* gaseous RuCpH, name: (cyclopentadienyl)hydridoruthenium: ωB97M-V//ωB97X-D3(BJ) (remark: a ground state's spin is unsure) proportion of Ru 4d character in the extra electron's orbital in the optimised anion structure 65 %, proportion of C 2p character in the extra electron's orbital in the optimised anion structure 29 %, portion of the geometry-optimised anion's extra-electron orbital falling outside the shells occupied in the free atoms 6 %, r<sub>rms</sub> (added-electron orbital, anion at its optimized geometry) 1.8 angstrom
* gaseous RuO2(OH), name: hydroxodioxoruthenium: ωB97M-V//ωB97X-D3(BJ) proportion of Ru 4d character in the extra electron's orbital in the optimised anion structure 70 %, proportion of O 2p character in the extra electron's orbital in the optimised anion structure 22 %, proportion of Ru 5s character in the extra electron's orbital in the optimised anion structure 6 %, r<sub>rms</sub> (added-electron orbital, anion at its optimized geometry) 1.3 angstrom
* gaseous Ru(allyl)(CO), name: (allyl)(carbonyl)ruthenium: ωB97M-V//ωB97X-D3(BJ) (remark: a ground state's spin is unsure) proportion of Ru 4d character in the extra electron's orbital in the optimised anion structure 83 %, proportion of Ru 5s character in the extra electron's orbital in the optimised anion structure 12 %, r<sub>rms</sub> (added-electron orbital, anion at its optimized geometry) 1.4 angstrom
* gaseous Ru(MeCp)(NH2), name: amido(methylcyclopentadienyl)ruthenium: ωB97M-V//ωB97X-D3(BJ) proportion of Ru 4d character in the extra electron's orbital in the optimised anion structure 48 %, proportion of Ru 5s character in the extra electron's orbital in the optimised anion structure 21 %, proportion of C 2p character in the extra electron's orbital in the optimised anion structure 21 %, portion of the geometry-optimised anion's extra-electron orbital falling outside the shells occupied in the free atoms 6 %, r<sub>rms</sub> (added-electron orbital, anion at its optimized geometry) 2.0 angstrom